Computed values

Q: What does LDA give for WSO6 (space group P4mm) (remark: doubtful: it includes the strain energy of another functional's geometry)?
A: The ΔHf is -1.7 eV atom⁻¹.

Q: What does GFN1-xTB (tight binding) give for TiPt2Se6 (space group P-3m1, trigonal) (+1.2% biaxial strain in the (0001) plane)?
A: The computed energy gap is 0.0 eV.

Q: What does r2SCAN give for ordered PtGe0.5Si0.5 (space group Pmma, orthorhombic) (+2% biaxial strain in the (001) plane, other dimensions held)?
A: The ⟨dNN⟩ is 2.469 Å, the shortest Ge–neighbor distance in the first coordination shell is 2.468 Å and the distance from germanium to the furthest atom in its first coordination sphere is 2.633 Å.

Task: estimate the PBEsol result for OsAl2 (space group Immm, orthorhombic).
Answer: net magnetization 0.0 μB per atom

Q: What does PBEsol give for Co3Al2GeO8 (space group Imm2) (-0.75% uniaxial strain along [100])?
A: The lattice parameter a is 5.524 Å, the lattice parameter b is 5.805 Å, the length of lattice vector c is 8.332 Å, the mass density is 5.362 g/cm3, the ⟨dNN⟩ is 1.866 Å and the shortest Ge–neighbor distance in the first coordination shell is 1.821 Å.

Q: What does r2SCAN give for In6SbAs5 (space group P3m1) (-2% uniaxial strain along [0001])?
A: The strain energy per atom is 3.387 meV/atom and the uniaxial stress (tension positive) is -1.806 GPa.

Q: What does LDA give for ordered NaGaS0.25Se1.75 (space group P3m1, trigonal)?
A: The density of states N(E) averaged over approximately EF ± 0.4 eV is 0.791 states/eV per atom.

Task: estimate the PBE+D3(BJ) result for GeSSe (space group P3m1) (remark: without LO-TO splitting).
Answer: highest phonon wavenumber at q = 0 (without LO–TO splitting) 348 cm⁻¹